Calculated properties

compound  space group  system  method  result
BaSrCo4P8  P4/mmm  -  PBEsol+DMFT  largest lasting moment of a d shell in the paramagnet 0.184 μB; largest instantaneous moment of a d shell 1.356 μB; mass enhancement of the quasiparticles 1.278
BaRhO6Br  P312, trigonal  -  PBEsol+DMFT  largest lasting moment of a d shell in the paramagnet 0.000 μB; largest instantaneous moment of a d shell 1.177 μB
Fe4IrAl5  P4/mmm  +1.6% biaxial strain in the (001) plane, other dimensions held  PBEsol+DMFT  largest lasting moment of a d shell in the paramagnet 0.676 μB; largest instantaneous moment of a d shell 1.764 μB; mass enhancement of the quasiparticles 1.728
Sr2Ag2NiO2Se2  I4/mmm  -  PBEsol+DMFT  largest lasting moment of a d shell in the paramagnet 1.645 μB; largest instantaneous moment of a d shell 1.734 μB
TiWO5  Cm  -  PBEsol+DMFT  largest lasting moment of a d shell in the paramagnet 0.000 μB; largest instantaneous moment of a d shell 1.188 μB
Sc4CoPd2Zn  R-3m, rhombohedral  -  PBEsol+DMFT  largest lasting moment of a d shell in the paramagnet 0.196 μB; largest instantaneous moment of a d shell 1.441 μB; mass enhancement of the quasiparticles 1.090
CsCrTe2  R3m, rhombohedral  +0.5% biaxial strain parallel to (0001)  PBEsol+DMFT  largest lasting moment of a d shell in the paramagnet 3.403 μB; largest instantaneous moment of a d shell 3.598 μB
FeSn2  I4/mcm  -2.4% biaxial strain in the (001) plane  PBEsol+DMFT  largest lasting moment of a d shell in the paramagnet 0.999 μB; largest instantaneous moment of a d shell 1.912 μB; mass enhancement of the quasiparticles 2.545
Ba2TiRuO6  P4/mmm  P4/mmm order with 67% unlike pairs  PBEsol+DMFT  largest lasting moment of a d shell in the paramagnet 1.197 μB; largest instantaneous moment of a d shell 1.845 μB; mass enhancement of the quasiparticles 2.634
Sr8Ir4CoCu3  R3m, rhombohedral  -  PBEsol+DMFT  largest lasting moment of a d shell in the paramagnet 1.078 μB; largest instantaneous moment of a d shell 1.603 μB; mass enhancement of the quasiparticles 1.609
K2Na2CuPdS4  Cm  -  PBEsol+DMFT  largest lasting moment of a d shell in the paramagnet 0.067 μB; largest instantaneous moment of a d shell 0.790 μB; mass enhancement of the quasiparticles 1.041
NbCo4Al3  I4/mmm, tetragonal  +1% biaxial strain parallel to (001)  PBEsol+DMFT  largest lasting moment of a d shell in the paramagnet 0.355 μB; largest instantaneous moment of a d shell 1.702 μB; mass enhancement of the quasiparticles 1.672
W2FePt9  P4/mmm, tetragonal  -  PBEsol+DMFT  largest lasting moment of a d shell in the paramagnet 2.792 μB; largest instantaneous moment of a d shell 2.898 μB
ilmenite NiTiO3  R-3  +2% uniaxial strain along [0001], other dimensions held  PBEsol+DMFT  largest lasting moment of a d shell in the paramagnet 1.863 μB; largest instantaneous moment of a d shell 1.904 μB
Co2TaSi2  I4/mmm, tetragonal  -  PBEsol+DMFT  largest lasting moment of a d shell in the paramagnet 0.101 μB; largest instantaneous moment of a d shell 1.335 μB; mass enhancement of the quasiparticles 1.212
MnAl  P4/mmm, tetragonal  [001] axis strained uniaxially by -1.5%  PBEsol+DMFT  largest lasting moment of a d shell in the paramagnet 2.219 μB; largest instantaneous moment of a d shell 2.734 μB
ZrRe2Pd9  P4/mmm  -  PBEsol+DMFT  largest lasting moment of a d shell in the paramagnet 0.048 μB; largest instantaneous moment of a d shell 0.795 μB; mass enhancement of the quasiparticles 1.020
MnCu3Te2Se2  Cmm2, orthorhombic  -  PBEsol+DMFT  largest lasting moment of a d shell in the paramagnet 3.288 μB; largest instantaneous moment of a d shell 3.615 μB
NiPtTe10  C2/m, monoclinic  -1% biaxial strain parallel to (001)  PBEsol+DMFT  largest lasting moment of a d shell in the paramagnet 0.102 μB; largest instantaneous moment of a d shell 1.017 μB; mass enhancement of the quasiparticles 1.065
Nb2Co2GaP  I-42d, tetragonal  -  PBEsol+DMFT  largest lasting moment of a d shell in the paramagnet 0.046 μB; largest instantaneous moment of a d shell 1.710 μB
Ti2GaN  R-3m, rhombohedral  -  PBEsol+DMFT  largest lasting moment of a d shell in the paramagnet 0.062 μB; largest instantaneous moment of a d shell 1.547 μB; mass enhancement of the quasiparticles 1.191
CaPdP  P63/mmc, hexagonal  -2% biaxial strain parallel to (10-10)  PBEsol+DMFT  largest lasting moment of a d shell in the paramagnet 0.022 μB; largest instantaneous moment of a d shell 0.682 μB; mass enhancement of the quasiparticles 1.018
ScMn2Al5  I4/mmm, tetragonal  +1.6% biaxial strain parallel to (001)  PBEsol+DMFT  largest lasting moment of a d shell in the paramagnet 2.711 μB; largest instantaneous moment of a d shell 3.074 μB
Co3NiS6  R-3  -  PBEsol+DMFT  largest lasting moment of a d shell in the paramagnet 0.221 μB; largest instantaneous moment of a d shell 1.346 μB; mass enhancement of the quasiparticles 1.294